DFT results

1. MgCd2Sn2Se5 (space group R-3m), R-3m ordering, 20% unlike pairs: optPBE-vdW (remark: doubtful: it includes the strain energy of another functional's geometry) total energy with respect to the R3m configuration with 20% unlike-atom pairs 0.051 meV/atom
2. TaNb2WC4 (space group R-3m), R-3m ordering, 40% unlike pairs: MACE-MPA-0 (machine-learned potential) total energy with respect to the R3m configuration with 20% unlike-atom pairs 0.748 meV/atom
3. MgCdHg2Se4 (space group R3m), R3m ordering, 40% unlike pairs: SevenNet-0+D3(BJ) (machine-learned potential) total energy with respect to the R3m configuration with 20% unlike-atom pairs 6.825 meV/atom
4. Ge4SSeTe2 (space group R3m), R3m ordering, 30% unlike pairs: HSE06 (remark: doubtful: it includes the strain energy of another functional's geometry) total energy with respect to the R3m configuration with 20% unlike-atom pairs 1.042 meV/atom
5. MgBe2Zn2S5 (space group R3m), R3m ordering, 40% unlike pairs: HSE06 total energy with respect to the R3m configuration with 20% unlike-atom pairs -2.798 meV/atom